Simulation summary

hexagonal Mn$_{3}$Ge (space group P6$_{3}$/mmc), Sb replacing Ge (SbGe), site fraction 1/6 by HSE → average DOS within approximately ±0.4 eV of the Fermi level 0.505 states/eV per atom, degree of spin polarisation around E$_{F}$ -53.41 %, cell spin magnetic moment 75.46 Bohr magnetons, maximum local spin moment 4.289 Bohr magnetons
monoclinic Li$_{2}$TiO$_{3}$ (lithium metatitanate) (space group C2/c), (0 1 0) surface, slab thickness = 4.3 Å by GGA-PBEsol → computed direct band gap 2.245 eV
monoclinic Zn$_{4}$AgAuCu (space group P2/m) by SG4 → computed E$_{g}$ 0.00 eV
rhombohedral CuAu$_{2}$Sr (space group R-3m), Ni replacing Cu (NiCu), site fraction 1/8 by r²SCAN → average DOS within approximately ±0.4 eV of the Fermi level 0.333 states/eV per atom